DFT results

- WC in P-6m2, argon interstitial defect (Ar_i), other low-energy position, Ar in place of a host C pushed off-site, Ar neighbors W ×6 and C ×8, Ar offset 0.17 Å from the nearest regular C lattice site: DFT (r2SCAN) ħω_min of the three Ar normal modes (frozen host) 43 meV, Ar vibrational energy ħω (middle of three modes, frozen host lattice) 43 meV, ħω_max of the three Ar modes (fixed host) 54 meV
- Ta in Im-3m, interstitial Ar, most stable site, Ar next to 6 Ta: DFT (r2SCAN) ħω_min of the three Ar normal modes (frozen host) 27 meV, Ar vibrational energy ħω (middle of three modes, frozen host lattice) 27 meV, ħω_max of the three Ar modes (fixed host) 55 meV
- Al3Ni2 in P-3m1, argon diffusing interstitially, at the highest saddle for diffusion in three dimensions, Ar next to 4 Al and 3 Ni, host Ni/Al displaced off the lattice sites: DFT (r2SCAN) ħω_min of the three Ar normal modes (frozen host) 19 meV, Ar vibrational energy ħω (middle of three modes, frozen host lattice) 23 meV, ħω_max of the three Ar modes (fixed host) 26 meV